r2SCAN gives Ru-99 Moessbauer spectrometry of Ti3Ru4Al in I4/mmm a Ru Mössbauer shift δ (w.r.t. Ru metal) of -0.10 mm/s, a Ru quadrupole coupling constant of 0.21 mm/s, an electric field gradient (EFG) Vzz at ruthenium nuclei of 2.71 ×10²¹ V/m² and an electric field gradient asymmetry η at the ruthenium nucleus of 0.20. r2SCAN gives the 99Ru Mössbauer spectrum of Cr2Ni6Ru in C2/m a Ru Mössbauer shift δ (w.r.t. Ru metal) of 0.10 mm/s, a Ru quadrupole coupling constant of -0.39 mm/s, an electric field gradient (EFG) Vzz at ruthenium nuclei of -5.09 ×10²¹ V/m² and an electric field gradient asymmetry η at the ruthenium nucleus of 0.34.